Calculated properties

With transition-state theory on optB88-vdW//r2SCAN+rVV10 (no better than guessing on published processes), we obtain for the initial uptake of tricarbonyl(trimethylenemethane)ruthenium with no inhibitor on bare Ru(0001) versus hydroxylated hexagonal La2O3(0001), with 10.0 OH per nm² (gas-phase precursor at a pressure of 10 Pa) (remark: r2SCAN+rVV10 missed its lab check on sticking probabilities; first steps on ideal surfaces, not a film's selectivity; the limits are for a further step that takes 1 s or no time; the slab has a lower form; this approach missed its lab check on selectivity; uptake on Ru(0001) may be too high) a lower limit of log_10[R_uptake(Ru(0001))/R_uptake(La₂O₃)] at 150 °C of 3.6, a lower limit of log_10[R_uptake(Ru(0001))/R_uptake(La₂O₃)] at 250 °C of 3.9, a lower limit of log_10[R_uptake(Ru(0001))/R_uptake(La₂O₃)] at 350 °C of 4.1, an upper bound for the uptake rate on Ru(0001) relative to that on La₂O₃, as log10, at 150 °C of 6.0, an upper bound for the uptake rate on Ru(0001) relative to that on La₂O₃, as log10, at 250 °C of 8.5 and an upper bound for the uptake rate on Ru(0001) relative to that on La₂O₃, as log10, at 350 °C of 10.2.